Simulation summary

* InGaAlSb$_{3}$ (indium gallium aluminum antimonide) in Cm, no. 8: HSE06 (remark: doubtful: it includes the strain energy of another functional's geometry) alloy formation enthalpy from the Cm parent compounds Ga$_{2}$AlSb$_{3}$ and In$_{2}$AlSb$_{3}$ 4.668 meV/atom